{"formula": "NbNi3", "sg": "P63/mmc", "case": "(0001) surface, 8.5 Å film", "xc": "PBEsol", "mean density of states in a window of roughly ±0.2 eV centred on EF [states/eV per atom]": 0.697}
{"formula": "AgCu4Al3", "sg": "Pmma", "case": "Pb substituting for Ag, 1 in 4", "xc": "HSE06", "remark": "doubtful", "substitution energy [eV]": 1.48}
{"formula": "ZrNbCAs", "sg": "#164", "case": "(11-20) face, 8.4 Å film", "xc": "PBEsol", "surface formation energy [J m⁻²]": 2.46}
{"formula": "CdS", "sg": "P1", "case": "neutral S vacancy (site 2 of 6), 36-atom cell, Cd-rich", "xc": "HSE06", "remark": "doubtful: it includes the strain energy of another functional's geometry", "E_form [eV]": 1.21}